DFT results

At the PBEsol+D4 level, Ga2InAs3 (space group P3m1, No. 156) (ε_biax = +0.8% in the (10-10) plane) shows a strain energy of 1.178 meV per atom and a direction-averaged in-plane stress σip (positive for tension) of 1.004 GPa.